Calculated properties

PBEsol on HSE06 geometries gives the (Mn_Ga–Be_Ga) defect complex in α-GaN (charge -1, spin 2, about Cs symmetry, nucleus: Ga with 4 N at 1.93 to 1.97 Å, 3.13 Å from the atom with the most spin, mean of 2 alike) a C_Q(⁶⁹Ga) of -9.41 MHz and a spin density integrated over the atom's Voronoi cell of 0.017 electrons.

RPBE-D3(0) on r²SCAN+rVV10 geometries gives one O atom on free-standing graphene with a single C vacancy whose 3 rim atoms are replaced by N (remark: r2SCAN+rVV10 missed the one such barrier measured; bonds of the sheet break open; partly strain, at r2SCAN+rVV10's lattice constant) a barrier height for translocation through the sheet starting from where it lands of 2.44 eV, an energy of the penetration transition state with respect to the isolated atom of -0.52 eV, a transition-state energy for passing through the sheet, relative to ½ O₂ of 2.36 eV and an E_TS for crossing the sheet vs an adatom on the pristine sheet of 1.30 eV.

LC-ωPBE-D3(BJ)/SMD//B3LYP-D4 predicts that Si–N bond cleavage in the silicon oxynitride cluster model Si(OSiH₃)₃-NHSiH₃ by H₂PO₄⁻ in aqueous solution (3 additional explicit H₂O, etchant at 1 mol L⁻¹, associative reaction path) (remark: this method missed its lab check) has a relative Gibbs energy of the pre-reactive complex (25 °C, separated reactants as zero) of 23.2 kJ/mol, a ΔG of TS1 for Si-O bond formation at 25 °C with respect to the separate reactants of 38.8 kJ/mol, a ΔG(INT1, adduct) at 25 °C relative to separated reactants of 30.6 kJ/mol, a TS2 free energy vs. free reactants (2 H transfers, 25 °C) of 56.3 kJ/mol, a ΔG of the second intermediate vs. separated reactants (adduct, 25 °C) of 7.2 kJ/mol and a Gibbs free energy of TS3 (Si-N bond cleavage) relative to the separated reactants at 25 °C of 19.4 kJ/mol.

RPBE//rev-vdW-DF2 gives SiH₄ on the Si-precovered (14.5 atoms nm⁻²), Si-terminated tetragonal WSi₂(112) surface (surface cell area 1.24 nm²) (remark: the same calculation in rev-vdW-DF2 missed its lab check on clean surfaces; the surface itself rearranges; the layer rearranges into a lower form than its reference; an adsorbed state may be short-lived; the search may have missed a lower arrangement of the layer) an E_ads (negative if bound) of -0.09 eV and a change in adsorption energy relative to the clean surface (positive = weaker binding) of -0.19 eV.

r²SCAN-D4/SMD//B3LYP-D4 predicts that the reaction in which two HF molecules split the Si–C bond of Si(OSiH₃)₂(OH)–CH₃ (a cluster model of a low-dielectric-constant organosilicate) in water (3 extra explicit H2O, [preassociated etchant] = 1 M, associative mechanism) (remark: this method missed its lab check) has an overall free-energy barrier ΔG‡ (25 °C, largest climb from the reactants or any earlier minimum) of 155.1 kJ/mol and a log10 of the Eyring rate constant per bond (s⁻¹) at 25 °C and 1 M preassociated etchant of -14.4.

LAK on r²SCAN geometries predicts that an O atom (bonded to 3 In; 3.19 Å from the defect) at interstitial H (charge -1; as a hydroxyl; nearest metals Ga at 2.4 Å, In at 2.8 Å, Zn at 2.9 Å, Zn at 3.0 Å and Ga at 3.6 Å) in amorphous In-Ga-Zn-O (In:Ga:Zn = 3:2:1) (remark: such values missed their lab check; a learned potential made the glass; it may ionize in a larger cell; metals trap two of the electrons, and in HSE06 such forms are almost never as stable as charge +1; includes a lasting rearrangement of the glass) has a ¹⁷O quadrupolar coupling constant C_Q of 4.92 MHz.

DFT (r2SCAN) predicts that vacancy-mediated migration of potassium in ZrN in Fm3̄m, no. 225 (Zr sublattice, paired with V_Zr, rich limits at the elemental references or the onset of spontaneous vacancy formation, other compounds not considered) (remark: this method missed its lab check; diffusion in real samples may be far faster) has an E_a for diffusion, equilibrium c_v, Zr-rich of 6.32 eV and an E_a for diffusion, equilibrium c_v, N-rich of 4.11 eV.

optB88-vdW//rev-vdW-DF2 gives the reaction Ru(acac)2(CO)2* → Ru(acac)(CO)2* + acac* on Ru(0001) precovered with 23.9 B per nm² (1.59 nm² cell, acac: acetylacetonate) (remark: the same calculation in rev-vdW-DF2 missed its lab check on clean surfaces' barriers; the surface itself rearranges; the search may have missed a lower arrangement of the layer; only an estimate, as no saddle converged; the clean surface's value is doubtful; it binds differently on the clean surface) a transition-state destabilization relative to the clean surface, both energies referenced to the gas (positive = less stable) of 1.90 eV.

DD-r²SCAN gives Si_Y in cubic Y₂O₃ in Ia3̄, no. 206 (Y site surrounded by 6 O atoms averaging 2.28 Å away, m_tot(q = 0) = 1 μB, m_tot(q = -1) = 0 μB, q = 0 not in its ground-state configuration) (remark: it has rearranged away from the named sites; one charge is never the lowest (negative U); such values missed their lab check) a vertical emission energy for radiative electron capture at charge state 0 of 0.69 eV and a vertical defect-to-conduction-band transition energy, initial charge -1 of 3.73 eV.

r²SCAN ΔSCF on r²SCAN+rVV10 geometries predicts that a Zn atom (in a molecule with no bond to the surface; bonded to 2 C) of intact adsorbed ZnEt2 on (101)-oriented α-cristobalite SiO₂ with surface concentrations of 2.4 × 10¹⁴ OSi(CH3)3/cm² and 2.4 × 10¹⁴ OH/cm² (adsorption density 0.61 nm⁻²) (remark: not checked against measurements; one of several forms of this termination) has a ΔE_B(Zn 2p3/2) relative to Zn bonded to 2 C in gas-phase DEZ of -1.64 eV, an initial-state part of the Zn 2p3/2 shift (relative to Zn bonded to 2 C in gaseous ZnEt2) of -0.72 eV and a final-state (screening) part of the Zn 2p3/2 shift (relative to Zn bonded to 2 C in gaseous ZnEt2) of -0.92 eV.

DFT (r2SCAN) predicts that the bound Br–vacancy pair, with the vacancy on the Ti site, in Ti₂N in P4₂/mnm, no. 136 (Br neighboring 4 N and 5 Ti, vacancy creation included, reference states: Br₂(g) for added Br, elemental titanium for removed Ti) (remark: not checked against measurements) has a dissolution energy neglecting zero-point vibrations of 4.18 eV and an E_sol (with ZPE) of 4.21 eV.

rev-vdW-DF2 predicts that Cu(dmap)2 adsorbed on Al/Cu-terminated η2-CuAl(001) (axes b < c < a) (dmap: 1-dimethylamino-2-propoxide) (remark: this method missed its lab check on binding energies) has a harmonic ΔG_ads at 200 °C, 10 Pa of -3.41 eV, a harmonic ΔG_ads at 300 °C, 10 Pa of -3.10 eV and a harmonic ΔG_ads at 400 °C, 10 Pa of -2.78 eV.

BEEF-vdW on rev-vdW-DF2 geometries gives an ordered monolayer of the alkyne C20H38 (Si-H* + R-C≡CH → Si-CH=CHR*, R = octadecyl) on Si(110) with every atop Si site capped by one H atom (remark: this kind of calculation missed its lab check) a grafting density σ with the lower energy per molecule (tested at 3.19 and 4.79) of 3.19 molecules/nm².

HSE06 on r²SCAN geometries gives a Ga atom (bonded to 5 O; 3.38 Å from the defect) at an O vacancy holding one H (charge -1; as H on metal; the missing O was bonded to 1 In and 2 Ga; nearest metals Ga at 1.4 Å, Ga at 1.6 Å, In at 2.4 Å, Ga at 2.8 Å and Ga at 3.4 Å) in indium gallium oxide (amorphous, 1 In per 5 Ga) (remark: such values missed their lab check; a learned potential made the glass; metals trap two of the electrons, and in HSE06 such forms are almost never as stable as charge +1) a C_Q (e²qQ/h) of ⁷¹Ga of -17.0 MHz.

rev-vdW-DF2 gives the band of the Hf-Cl stretch of Cl bonded to Hf (the lower in wavenumber of 2 such; one mode per cell) at the reacting site after the step HfCl4 → HfCl3* + Cl* on bare In₂O₃(111) in the bixbyite structure (cell area 1.8 nm²) (remark: the product may have lower forms) an average bond length for the stretching mode of 2.367 Å.

HSE06 on r²SCAN geometries gives an In atom (bonded to 6 O at 2.10 to 2.25 Å) in indium gallium oxide (amorphous, 1 In per 2 Ga) (defect-free quenched configuration #8) (remark: such values missed their lab check, which had only other elements; a learned potential made the glass) a ¹¹⁵In nuclear quadrupole coupling constant (C_Q) of 174 MHz.

DFT (r2SCAN) predicts that polar orthorhombic (Pca21) HfO₂ with Y on 12.5% of the cation sites and compensating vacancies on 3.12% of the O sites (epitaxially strained to the (001) plane of the polar phase at -2% biaxial strain, in its own lowest-energy orientation, single Hf₂₈Y₄O₆₂ SQS) (remark: not checked against measurements) has a shortest pseudocubic lattice parameter of 4.967 Å, an intermediate pseudo-cubic cell parameter of 5.156 Å and a longest pseudocubic lattice parameter of 5.296 Å.

DFT (r2SCAN) gives vacancy-mediated migration of rhodium in TiAlN₂ in I4₁/amd, no. 141 (alloy with ordered site occupancy, diffusing atom at a N lattice site, forming a pair with a missing N atom) (remark: this method missed its lab check; diffusion in real samples may be far faster) an equilibrium-vacancy diffusion activation energy with the chemical potential set by N₂ of 6.89 eV.

ωB97M-V/SMD//B3LYP-D4 predicts that the aqueous cleavage of the Si-Si bond of SiH(SiH3)2-SiH3 (a cluster model of silicon) by HF2⁻ (2 further explicit waters, etchant at 1 mol/L, associative path) (remark: this method missed its lab check) has an electronic energy of the reactant complex relative to the isolated reactants of -16.8 kJ/mol, an electronic energy of the first saddle point (Si–F bond formation) measured from the separated reactants of 23.7 kJ/mol, a ΔE_el (separated reactants → INT1 adduct) of 14.2 kJ/mol, an electronic energy of TS2 (Si–Si bond cleavage) relative to separated reactants of 53.7 kJ/mol, an electronic energy of the second intermediate (bond cleaved, new group on the central atom) relative to the separated reactants of 70.5 kJ/mol and a ΔE(TS3, H transfer) relative to isolated reactants of 71.5 kJ/mol.

DD-r²SCAN predicts that the (Ta_Zr–Sr_Zr) defect complex in monoclinic ZrO₂ (ground-state configuration in each charge state) (remark: the supercell may bias an open shell's anisotropy; not checked against measurements) has a lowest diagonal component of the elastic dipole tensor in its principal axes, for charge state -2 and a Fermi level at the valence band edge (positive if it swells the crystal) of 7.8 eV, an intermediate principal component of the defect elastic dipole in charge state -2, Fermi energy at the valence-band maximum, positive for a defect that expands the host of 13.5 eV and a largest elastic dipole eigenvalue at charge -2, Fermi energy at the valence-band maximum (positive if the lattice expands) of 21.7 eV.

PBEsol ΔSCF on r²SCAN+rVV10 geometries predicts that a Cl atom (bonded to Ta; one of 4 alike) of intact adsorbed TaCl5 on TiN(111) with a complete O monolayer at the would-be N positions and 1/3 ML of H bound to O (adsorption density 1.08 nm⁻²) (remark: its lab check passed, but had no case like this; an idealized termination; a bond of the surface opens) has a Cl 2p3/2 core-level binding energy relative to E_F (calibrated against one experimental peak) of 198.89 eV.

r²SCAN+rVV10 predicts that Rh on Sb's site in BiSbTe3 in P2/m (an ordered alloy) has a Bader charge of the Rh atom in charge state 0 of -0.01 e.

HSE06 on r²SCAN geometries predicts that an O atom (bonded to 2 In and 1 Ga; to 3 In and 1 Ga without the defect; 2.72 Å from the defect) at an O vacancy (charge 0; the missing O was bonded to 1 In and 2 Ga; nearest metals In at 1.5 Å, Ga at 1.9 Å, In at 3.2 Å, Ga at 3.2 Å and Ga at 3.4 Å) in indium gallium oxide (amorphous, 2 In per 1 Ga) (remark: such values missed their lab check; a learned potential made the glass; includes a lasting rearrangement of the glass) has a ¹⁷O quadrupolar coupling constant C_Q of 5.48 MHz.

HSE06 on r²SCAN geometries predicts that a Zn atom (bonded to 4 O at 1.92 to 2.00 Å) in indium zinc oxide (amorphous, 1 In per 3 Zn) (defect-free quenched configuration #5) (remark: such values missed their lab check; a learned potential made the glass) has a QCC C_Q for Zn-67 of -15.5 MHz.

LC-ωPBE-D3(BJ)/SMD//B3LYP-D4 predicts that water attack on the Si-H bond of the SiH₂(GeH₃)-H cluster (model for SiGe), aided by H₃PO₄, in aqueous solution (1 M etchant, +3 explicit H2O, direct reaction, no adduct formed) (remark: this method missed its lab check) has an overall free-energy barrier ΔG‡ (25 °C, largest climb from the reactants or any earlier minimum) of 132.8 kJ/mol and a common logarithm of the transition-state theory (TST) rate per bond per second in 1 molar etchant at 25 °C of -10.5.

DFT (r2SCAN) predicts that oxygen vacancy near the a-HfO₂/a-In₂O₃ interface (5.4 Å from interface 1 in a-HfO₂, coordinated by 2 Hf) (remark: one site in one model; one charge is only metastable; a nearby site is lower; a lower state of another sort isn't counted; not converged with the cell's size; a lower structure may be missing; the same calculation in HSE06 missed its lab check) has a (+2/+1) charge transition level above the VBM of amorphous In₂O₃ of 2.97 eV and a (+2/0) charge transition level above the VBM of amorphous In₂O₃ of 2.63 eV.

hybrid DFT (HSE06) gives chlorine interstitial close to the amorphous HfO₂/amorphous InGaZn₄O₇ interface (3.2 Å into the amorphous InGaZn4O7 from interface 2, bonded to 3 Hf + 1 In + 1 Zn at charge +3, bonded to 2 Zn at charge -1) (remark: one site in one model; the glass itself may hold the carrier; includes a wider rearrangement of the stack; involves a charge at which the stack's own anions bond to each other; not converged with the cell's size; its depth differs with its charge; this method missed its lab check; includes rebonding) a ΔQ between the relaxed geometries of charge states +3 and +2 of 9.8 amu^½ Å.

DFT-PBEsol gives Bi diffusion along the Σ11 (113)[11̄0] symmetric tilt grain boundary in fcc Ir (remark: the same calculation in r2SCAN missed its lab check) a diffusion activation energy along [11̄0], including any defect formation of 2.79 eV, a diffusion activation energy along [332̄], including any defect formation of 3.69 eV, an activation energy in the easiest direction minus the bulk value of -1.04 eV and an E_a,gb(min) − E_a,bulk + ΔE_seg of -1.91 eV.

HSE06 at r²SCAN's lattice gives the (Nᵢ–Y_Al) defect complex in wurtzite AlN (charge +3, C1 symmetry, local vibrational mode: the 2nd highest of 2) (remark: the structure may be metastable in r2SCAN) a harm. freq. of 1040 cm^-1.

HSE06 ΔSCF on r²SCAN geometries predicts that the O atom (of those within 4 Å) whose 1s level changes most at an O vacancy holding two H (charge 0) in gallium zinc oxide (amorphous, 1 Ga per 1 Zn) (remark: not checked against measurements; a learned potential made the glass; some sites include a lasting rearrangement of the glass) has an O 1s core-level shift (CLS) averaged over 8 sites and referenced to the mean O binding energy in the defect-free film of 0.05 eV, a lowest of 8 site-resolved oxygen 1s binding-energy shifts, with the oxygen mean in the defect-free film taken as zero of -0.95 eV, a highest of 8 site-resolved oxygen 1s binding-energy shifts, with the oxygen mean in the defect-free film taken as zero of 0.57 eV and a 1σ scatter in ΔE_B(O 1s) over 8 sites of 0.55 eV.

G0W0@ωB97X-D3(BJ)//ωB97X-D3(BJ) gives gaseous RhF2 (name: rhodium difluoride) (remark: not checked against measurements) an electron binding energy of occupied level 7, numbered downward from the highest with degenerate levels taken together of 14.8 eV, an electron binding energy of occupied level 8, numbered downward from the highest with degenerate levels taken together of 15.0 eV, an electron binding energy of occupied level 9, numbered downward from the highest with degenerate levels taken together of 16.4 eV, an electron binding energy of occupied level 10, numbered downward from the highest with degenerate levels taken together of 17.6 eV, an electron binding energy of occupied level 11, numbered downward from the highest with degenerate levels taken together of 35.3 eV and an electron binding energy of occupied level 12, numbered downward from the highest with degenerate levels taken together of 36.1 eV.

rev-vdW-DF2 gives RuCl₄* → RuCl₃* + Cl* on a RuSi(110) slab (CsCl type, Ru/Si-terminated) with a preadsorbed Si coverage of 14.4 nm⁻² (surface cell area 0.97 nm²) (remark: this method missed its lab check on clean surfaces' barriers; the surface itself rearranges; the layer rearranges into a higher form than its reference, and a lower one may exist; an adsorbed state may be short-lived; no saddle was found on the path; further bonds break past the saddle) an E_max(proposed path) − E(separately adsorbed products) of 4.68 eV.